Simulation summary

Sr₂HfCrO₆ (space group P4/mmm, No. 123) by PET-OMat-S (machine-learned potential) => lowest optical-branch frequency at the BZ center (negative for an imaginary mode) -124.0 1/cm
magnesium metastannate (space group R-3, No. 148), at the lattice parameters of MgTiO₃ by GGA-PBE => lowest optical-branch frequency at the BZ center (negative for an imaginary mode) 157.7 1/cm
LuAl₃O₆ (space group R3, No. 146) by GGA-PBEsol => lowest optical-branch frequency at the BZ center (negative for an imaginary mode) 157.7 1/cm, mean high-frequency relative permittivity 3.627, polarization-averaged long-wavelength refractive index 1.905, extraordinary minus ordinary refractive index -0.034
ordered AlP₀.₂₅As₀.₇₅ (space group P-4m2, No. 115) by GFN1-xTB (tight binding) => lowest optical-branch frequency at the BZ center (negative for an imaginary mode) 54.73 1/cm
Bi₃TeSe₂ (space group P-3m1, No. 164) by PET-OMat-S+D3(BJ) (machine-learned potential) => lowest optical-branch frequency at the BZ center (negative for an imaginary mode) 19.00 1/cm
Cu₂ZnZrSe₄ (space group I-42m, No. 121) by GGA-PBE => lowest optical-branch frequency at the BZ center (negative for an imaginary mode) 37.44 1/cm
SnSi₅ (space group P3m1, No. 156), (0001)-plane biaxial strain: -1% by PET-MAD-S 1.6 (machine-learned potential) => lowest optical-branch frequency at the BZ center (negative for an imaginary mode) 68.52 1/cm
ordered Hf₀.₅Zr₀.₅N (space group P4/mmm, No. 123) by GGA-PBEsol => lowest optical-branch frequency at the BZ center (negative for an imaginary mode) 176.6 1/cm
NaCuCr₂F₈ (space group Immm, No. 71) by PET-OMat-S (machine-learned potential) => lowest optical-branch frequency at the BZ center (negative for an imaginary mode) 81.80 1/cm
cubic BaTiO3 (space group Pm-3m), -2.4% biaxial strain in the (001) plane, other dimensions held by GGA-PBEsol => lowest optical-branch frequency at the BZ center (negative for an imaginary mode) -157.9 1/cm
InScZnO₄ (space group R3m, No. 160) by LDA => lowest optical-branch frequency at the BZ center (negative for an imaginary mode) 81.12 1/cm, mean high-frequency relative permittivity 4.586, polarization-averaged long-wavelength refractive index 2.142
VNbC₂ (space group P-6m2, No. 187), -3% biaxial (0001) strain at constant perpendicular cell length by PET-OMat-S (machine-learned potential) => lowest optical-branch frequency at the BZ center (negative for an imaginary mode) 210.3 1/cm
ordered Sn₀.₂₅Si₀.₇₅C (space group P3m1, No. 156) by PET-OMAD-S (machine-learned potential) => lowest optical-branch frequency at the BZ center (negative for an imaginary mode) 109.2 1/cm
wurtzite indium antimonide, +1.6% biaxial (0001) strain at constant perpendicular cell length by GGA-PBE => lowest optical-branch frequency at the BZ center (negative for an imaginary mode) 30.85 1/cm
indium monosulfide, 2D sheet, ε = +4.5% along the shortest lattice translation, zero transverse strain by GGA-PBEsol => lowest optical-branch frequency at the BZ center (negative for an imaginary mode) 40.42 1/cm
thallium bismuth selenide (space group R-3m, No. 166) by SevenNet-l3i5 (machine-learned potential) => lowest optical-branch frequency at the BZ center (negative for an imaginary mode) 38.09 1/cm
cubic Laves phase HfNi₂ by GGA-PBEsol => lowest optical-branch frequency at the BZ center (negative for an imaginary mode) 88.51 1/cm
Hf₂Au (space group I4/mmm, No. 139) by PET-OMat-S (machine-learned potential) => lowest optical-branch frequency at the BZ center (negative for an imaginary mode) 71.03 1/cm
ordered AgCl₀.₆I₀.₄ (space group Immm, No. 71) by GGA-PBEsol => lowest optical-branch frequency at the BZ center (negative for an imaginary mode) 19.58 1/cm
trigonal magnesium antimonide, at the lattice parameters of Mg₃Bi₂ by GGA-PBEsol => lowest optical-branch frequency at the BZ center (negative for an imaginary mode) 66.57 1/cm
HgSnCO (space group R3m, No. 160) by GGA-PBE => lowest optical-branch frequency at the BZ center (negative for an imaginary mode) 33.46 1/cm
ordered Mg₀.₅Zn₀.₅O (space group P4/mmm, No. 123), (100)-plane biaxial strain: -2.25% by GGA-PBE => lowest optical-branch frequency at the BZ center (negative for an imaginary mode) 175.4 1/cm, mean high-frequency relative permittivity 4.226
TiLuAl₂O₆ (space group P4/mmm, No. 123) by SevenNet-0 (machine-learned potential) => lowest optical-branch frequency at the BZ center (negative for an imaginary mode) -362.0 1/cm
ScSbSeTe₂, 2D sheet by GGA-PBE => lowest optical-branch frequency at the BZ center (negative for an imaginary mode) 43.87 1/cm